Computed values

We ran DFT-PBE on Al₃InP₄ in No. 156 (+1% biaxial strain in the (11-20) plane) and found that its mh* (harmonic average over directions) is 0.355 mₑ, its strain energy per atom is 2.050 meV atom⁻¹ and its average in-plane stress (tensile positive) is 1.536 GPa.